DFT results

| Crystal | Symmetry | Case | Method | Remark | Result | experimental value |
|---|---|---|---|---|---|---|
| HgZnSeTe | No. 156 | - | HSE06 hybrid DFT | - | calculated band gap 0.67 eV | - |
| Ga2CO | P3m1 | neutral Ga vacancy (next to 3 C and 1 O), 36-atom cell | DFT (PBEsol) | - | mean outward relaxation of the nearest neighbours around the defect 0.143 Å; largest displacement magnitude among host-lattice atoms 0.174 Å | - |
| (0001)-oriented β-Si3N4 surface | - | 4.4 Å thick | DFT (PBE) | - | conduction band minimum below the vacuum level 4.62 eV | Si3N4 (amorphous): electron affinity = 2.1 eV |
| CaBr2 | - | neutral Br vacancy (VBr) in a sheet, 36-site supercell | DFT (PBE) | doubtful | conduction band minimum below the vacuum level 3.09 eV | - |